DFT results

Au1 C2 N3 in Cmcm was studied in GAM (remark: doubtful: it includes the strain energy of another functional's geometry), where its heat of formation equals 0.4 eV per atom. Within r2SCAN, Al3 Fe1 Sc4 in P4/mmm (+1.6% (001) biaxial strain) is found to have an a-axis length of 3.290 Å, a cell parameter along the c axis of 13.59 Å, a theoretical density of 3.576 g/cm3, a mean nearest-neighbor separation of 2.858 Å, a minimum distance from Al to its nearest neighbors of 2.915 Å and a maximum first-shell bond length around aluminum of 3.589 Å.